{"formula": "tetragonal Co3HfZn2", "sg": "P4/mmm, No. 123", "xc": "DFT (LDA)", "calculated band gap E_g [eV]": 0.00}